Task: estimate the r2SCAN+rVV10 result for SiF4 adsorbed on bare Ru(0001) (coverage 0.99 per nm², intact).
Answer: Bader charge on the adsorbate (net, positive for electron loss) -0.09 e and Φ(with adsorbate) − Φ(without adsorbate) -0.20 eV

Task: estimate the rev-vdW-DF2 result for CH2OH adsorbed on Mo(111).
Answer: Bader charge on the adsorbate (net) -0.55 e, adsorbate-induced work function change, one adsorbate per 1.2 nm² -0.10 eV and highest harmonic vibrational frequency of the adsorbate 3245 cm⁻¹